Simulation summary

We ran r2SCAN+rVV10 on the reaction O-H* + O-SiMe2(NMe2)* → (O)2SiMe2* + HNMe2 (later ligand exchange; following O-H* + SiMe2(NMe2)2 → O-SiMe2(NMe2)* + HNMe2; the grafted Si is bonded to one O of the surface) on amorphous InGaZnO4 with 6.9 OH/nm² (A = 1.16 nm² per surface cell) (remark: one patch of a glass that a learned potential made; the saddle covers only part of the step) and found that its Bader charge of the reacting O atom at the transition state is -1.35 e, its Bader charge of the reacting H atom at the transition state is 0.44 e, its Bader charge of the reacting Si atom at the transition state is 3.04 e and its Bader charge of the reacting N atom at the transition state is -1.22 e. We ran HSE06 at r2SCAN's lattice on the B_{Si}–Mg_{Si} complex in alpha-quartz SiO2 (P3_221) (defect charge -1, C1 point symmetry) and found that its mean separation of the defect's boron atom from 3 neighbouring oxygen atoms is 1.358 Å.